Computed values

* isolated system of one neutral oxygen atom and one neutral mercury atom, lowest electronic state found, head-on collision, by centre-of-mass energy: scalar-relativistic LDA (remark: not checked against measurements) classical turning point at 1 eV 1.533 Å, classical turning point at 3 eV 1.460 Å, classical turning point at 10 eV 1.320 Å, classical turning point at 30 eV 1.145 Å, classical turning point at 100 eV 0.917 Å, classical turning point at 300 eV 0.705 Å
* an isolated pair of neutral F and Re atoms, lowest electronic state found, head-on collision, by centre-of-mass energy: scalar-relativistic Hartree-Fock (remark: not checked against measurements) classical turning point at 300 eV 0.698 Å, classical turning point at 1000 eV 0.498 Å, classical turning point at 3000 eV 0.3398 Å
* isolated Br⁰–Br⁰ atom pair, lowest electronic state found, head-on collision, by centre-of-mass energy: scalar-relativistic MP2 (remark: not checked against measurements) classical turning point at 1000 eV 0.615 Å
* isolated system of one neutral cadmium atom and one neutral thallium atom, lowest electronic state found, head-on collision, by centre-of-mass energy: scalar-relativistic PBE0 (remark: not checked against measurements) classical turning point at 300 eV 1.023 Å, classical turning point at 1000 eV 0.764 Å, classical turning point at 3000 eV 0.561 Å
* an isolated pair of neutral Ga and W atoms, lowest electronic state found, head-on collision, by centre-of-mass energy: scalar-relativistic CCSD(T) (remark: not checked against measurements; lacks spin-orbit coupling, which matters here) classical turning point at 1 eV 1.969 Å, classical turning point at 3 eV 1.850 Å, classical turning point at 30 eV 1.386 Å, classical turning point at 100 eV 1.116 Å
* isolated system of one neutral lithium atom and one neutral technetium atom, lowest electronic state found, head-on collision, by centre-of-mass energy: scalar-relativistic ωB97M-V (remark: not checked against measurements) classical turning point at 1 eV 1.726 Å, classical turning point at 3 eV 1.483 Å, classical turning point at 10 eV 1.184 Å, classical turning point at 30 eV 0.955 Å, classical turning point at 100 eV 0.705 Å, classical turning point at 300 eV 0.4993 Å
* isolated system of one neutral niobium atom and one neutral osmium atom, lowest electronic state found, head-on collision, by centre-of-mass energy: scalar-relativistic LDA (remark: not checked against measurements; lacks spin-orbit coupling, which matters here) classical turning point at 1 eV 1.578 Å, classical turning point at 3 eV 1.549 Å, classical turning point at 10 eV 1.473 Å, classical turning point at 30 eV 1.345 Å, classical turning point at 100 eV 1.146 Å
* isolated system of one neutral oxygen atom and one neutral copper atom, lowest electronic state found, head-on collision, by centre-of-mass energy: scalar-relativistic LDA (remark: not checked against measurements) classical turning point at 1000 eV 0.3855 Å, classical turning point at 3000 eV 0.2423 Å
* an isolated pair of neutral Sb and Ir atoms, lowest electronic state found, head-on collision, by centre-of-mass energy: scalar-relativistic ωB97M-V (remark: not checked against measurements; lacks spin-orbit coupling, which matters here) classical turning point at 1 eV 1.913 Å, classical turning point at 3 eV 1.848 Å, classical turning point at 10 eV 1.706 Å, classical turning point at 30 eV 1.517 Å, classical turning point at 100 eV 1.260 Å, classical turning point at 300 eV 1.009 Å
* isolated system of one neutral sulfur atom and one neutral arsenic atom, lowest electronic state found, head-on collision, by centre-of-mass energy: scalar-relativistic MP2 (remark: not checked against measurements) classical turning point at 1000 eV 0.509 Å
* isolated system of one neutral iron atom and one neutral barium atom, lowest electronic state found, head-on collision, by centre-of-mass energy: scalar-relativistic ωB97M-V (remark: not checked against measurements) classical turning point at 1000 eV 0.624 Å, classical turning point at 3000 eV 0.4489 Å
* isolated system of one neutral oxygen atom and one neutral zinc atom, lowest electronic state found, head-on collision, by centre-of-mass energy: scalar-relativistic LDA (remark: not checked against measurements) classical turning point at 1000 eV 0.3891 Å, classical turning point at 3000 eV 0.2461 Å